Formula  Space group  Functional  Theoretical band gap [eV]
NiAg3  Pm-3m  r2SCAN meta-GGA  0.00